Calculated properties

Within r2SCAN+rVV10, ITZO glass (Sn:In:Zn = 68:16:16) (remark: a learned potential made the glass; this method failed its lab check; its conductivities tend to be low) is found to have a Allen-Feldman thermal conductivity (600 K) of 0.925 W/(m K).
amorphous Bi66Nb34 oxide was studied in r2SCAN+rVV10 (remark: a learned potential made the glass; this method failed its lab check; its conductivities tend to be low), where its Allen-Feldman thermal conductivity (100 K) equals 0.300 W/(m K), its Allen-Feldman thermal conductivity (150 K) equals 0.398 W/(m K), its Allen-Feldman thermal conductivity (200 K) equals 0.471 W/(m K), its Allen-Feldman thermal conductivity (250 K) equals 0.523 W/(m K), its Allen-Feldman thermal conductivity (400 K) equals 0.607 W/(m K) and its Allen-Feldman thermal conductivity (500 K) equals 0.633 W/(m K).
amorphous Ti79Ta21 oxide was studied in r2SCAN+rVV10 (remark: a learned potential made the glass; this method failed its lab check; its conductivities tend to be low), where its Allen-Feldman thermal conductivity (100 K) equals 0.463 W/(m K), its Allen-Feldman thermal conductivity (150 K) equals 0.681 W/(m K), its Allen-Feldman thermal conductivity (200 K) equals 0.844 W/(m K), its Allen-Feldman thermal conductivity (250 K) equals 0.963 W/(m K), its Allen-Feldman thermal conductivity (400 K) equals 1.16 W/(m K) and its Allen-Feldman thermal conductivity (500 K) equals 1.22 W/(m K).
Ta19.1Y7.1Al6.1O67.6 glass was studied in r2SCAN+rVV10 (remark: a learned potential made the glass; this method failed its lab check; its conductivities tend to be low), where its Allen-Feldman thermal conductivity (100 K) equals 0.374 W/(m K), its Allen-Feldman thermal conductivity (150 K) equals 0.508 W/(m K), its Allen-Feldman thermal conductivity (200 K) equals 0.606 W/(m K), its Allen-Feldman thermal conductivity (250 K) equals 0.678 W/(m K), its Allen-Feldman thermal conductivity (400 K) equals 0.800 W/(m K) and its Allen-Feldman thermal conductivity (500 K) equals 0.840 W/(m K).